Computed values

compound	space group	functional	result
C₁₈H₁₂N₂O₆	No. 2	r2SCAN+rVV10	hole effective mass at 12° from [101] 1.8 m_0; hole effective mass at 17° from [101̄] 16 m_0
FeNiPt2	P4/mmm	r2SCAN	ρλ figure of merit along the worst transport axis 9.94 ×10⁻¹⁶ Ω m²; charge-current spin polarization P_j 54 %
Mg₂RhSn₂	No. 12	r2SCAN	elastic constant C46 -1.9 GPa
TbBrCl₂	No. 12	r2SCAN+rVV10	mean atomic volume 31.7 Å³/atom
Hf₃NiCu₂Al₃	No. 189	r2SCAN	formation energy from the elements -0.55 eV/atom
In2PaBr6	P21/c	r2SCAN+rVV10	saturation magnetic polarisation J_s 0.037 T
C₈H₁₁Cl₂CuN₂	No. 2	r2SCAN+rVV10	elastic constant C11 24.8 GPa; elastic constant C12 15.1 GPa; elastic constant C13 12.5 GPa; elastic constant C22 35.0 GPa; elastic constant C23 15.1 GPa; elastic constant C33 28.9 GPa
CdIr₂O₆	No. 162	r2SCAN	density of states effective mass for electrons 9.9 m_0; conduction-band effective DOS at 300 K 7.8e+20 cm^-3; energy difference from the first conduction band to the next with the same spin 0.00 eV; m_h* 2.2 m_0; hole density-of-states effective mass 5.3 m_0; effective density of states at the valence band edge at 300 K 3.1e+20 cm^-3
BaPb3O4	P-62c	r2SCAN shifted to the HSE06 gap	lowest photon energy with direct absorption coefficient α_dir ≥ 1 μm⁻¹ 2.95 eV; calculated absorption onset relative to the band gap 0.03 eV; lowest photon energy with direct absorption coefficient α_dir ≥ 10 μm⁻¹ 3.98 eV; α at 589 nm (direct transitions only) 0.00 per μm; maximum theoretical PV efficiency for a 0.5-micrometer-thick absorber (direct absorption only) 5.0 %
PuI₂Cl₆	No. 15	r2SCAN+rVV10	barycentre of the filled part of the Cl 3p band referenced to the valence band edge E_v -2.95 eV
SrAl2O4	P21	r2SCAN	Bader volume averaged over Sr sites 17.6 Å^3; Bader volume averaged over Al sites 3.5 Å^3; Bader volume averaged over O sites 17.8 Å^3
La2CuIn2	C2/m	r2SCAN	formation energy from the elements -0.49 eV/atom
RaGa₂As₂O₇	No. 155	r2SCAN	electron effective mass 2.30 m_0
Ba₂InReO₆	No. 225	r2SCAN	density of states at the Fermi energy 0.45 per eV per atom
Cs₂EuF₅	No. 12	r2SCAN	electron effective mass 43.00 m_0
CoSc₇Cl₁₂	No. 148	r2SCAN	electron occupation of the 3d subshell per cobalt atom 7.8; barycentre of the filled part of the Co 3d band referenced to the valence band edge E_v -1.99 eV; electron occupation of the 3d subshell per scandium atom 1.7; barycentre of the filled part of the Sc 3d band referenced to the valence band edge E_v -2.70 eV; electron occupation of the 3p subshell per chlorine atom 5.5; barycentre of the filled part of the Cl 3p band referenced to the valence band edge E_v -5.64 eV
HfZrTiPd₄P₄	No. 6	r2SCAN	plasma energy ħω_p 0.91 eV; r.m.s. Fermi speed 2.15 ×10⁵ m/s; ρλ 141 ×10⁻¹⁶ Ω m²; smallest principal plasma frequency 0.68 eV; highest plasma frequency ω_p in any direction 1.06 eV; resistivity scaling figure of merit ρλ for the best axis 107 ×10⁻¹⁶ Ω m²
LiBaPuTe₃	No. 63	r2SCAN+rVV10	unsigned quadrupole coupling constant (QCC) of Ba 18.1 MHz; highest pure quadrupole resonance frequency of barium 9.17 MHz
Mg₃₀NiAlO₃₂	No. 123	r2SCAN+U	Ni local moment 0.92 μB
C₆H₉ClN₂O₆S	No. 4	r2SCAN+rVV10	effective mass of holes in the a direction 1.1 m_0; m_h* (⊥ ab plane) 11 m_0; m*_h,b 13 m_0
Sr₃Pd	No. 62	r2SCAN	principal component of the electric field gradient at the palladium site 4.97 ×10²¹ V/m²; EFG asymmetry (Pd) 0.74; unsigned quadrupole coupling constant (QCC) of Pd 79.2 MHz; highest pure quadrupole resonance frequency of palladium 21.9 MHz
MgHfRh₂	No. 123	r2SCAN	mean atomic volume 15.8 Å³/atom
ScZr₁₄Nb	No. 38	r2SCAN	density of states at the Fermi energy 1.14 per eV per atom
Sc₅Pd₄In	No. 123	r2SCAN	spectral width of the hyperbolic regime 0.00 eV; mean ε2 over 800–2500 nm (interband only, no Drude term) 18
Cd₄TeSe₃	No. 25	r2SCAN+SOC	r2SCAN-calculated gap including spin-orbit effects 0.76 eV
Au13Zn3	P4mm	r2SCAN	formation energy from the elements -0.10 eV/atom
SrZn₂Cl₆	No. 15	r2SCAN+rVV10 shifted to the HSE06 gap	principal refractive index at 589 nm (4° from a) 1.75; refractive index for 589 nm light polarised parallel to the b-axis 1.75; refractive index at 589 nm approximately along c* 1.77
W₃MoTe₈	No. 187	r2SCAN+rVV10	G 31.8 GPa; Young's modulus 75.5 GPa; Poisson's ratio 0.19; calculated density 8.99 g/cm3; hydrostatic bulk modulus 33.8 GPa; universal anisotropic index 2.0
TlGaSb₂O₈	No. 65	r2SCAN	principal component of the electric field gradient at the thallium site -17.3 ×10²¹ V/m²; EFG asymmetry (Tl) 0.51; principal component of the electric field gradient at the gallium site 8.84 ×10²¹ V/m²; EFG asymmetry (Ga) 0.05; unsigned quadrupole coupling constant (QCC) of Ga 36.5 MHz; highest pure quadrupole resonance frequency of gallium 18.3 MHz
Cs₂Sn(PO₄)₂	No. 147	r2SCAN	basal-plane hole effective mass 9.4 m_0; m_h* (∥ c) 16 m_0
Ag₂VO₂(AsO₄)	No. 2	r2SCAN	electron occupation of the 4p subshell per arsenic atom 1.2; barycentre of the filled part of the As 4p band referenced to the valence band edge E_v -5.89 eV; electron occupation of the 2p subshell per oxygen atom 4.9; barycentre of the filled part of the O 2p band referenced to the valence band edge E_v -3.57 eV
SrIr₄SnP₂	No. 123	r2SCAN	principal component of the electric field gradient at the phosphorus site -0.65 ×10²¹ V/m²; EFG asymmetry (P) 0.00